Within r²SCAN, ordered PbGe₀.₂₅Sn₀.₇₅ (P4̄3m, no. 215) is found to have an atomic volume of 37.0 Å³/atom.
L12 Ni₃Ge (Pm3̄m, no. 221) (-0.8% uniaxial deformation along [111]) was studied in r2SCAN-L, where its atomic volume equals 11.2 Å³/atom.